1. polar orthorhombic (Pca21) Hf0.75Zr0.25O2 with Ca on 6.25% of the cation sites and compensating vacancies on 3.12% of the O sites, stress-free, one quasi-random Hf23Zr7Ca2O62 cell: r²SCAN+rVV10 mean Bader charge of Ca 1.58 e, mean Bader charge of Hf 2.72 e, mean Bader charge of Zr 2.68 e, mean Bader charge of O -1.36 e